Calculated properties

According to PBEsol, cubic CrMn2Ga in #225 ((001)-plane biaxial strain: +2.4%, cell clamped out of plane) (remark: doubtful) has a lowest optical phonon frequency at Γ (imaginary shown as negative) of 87.81 cm⁻¹.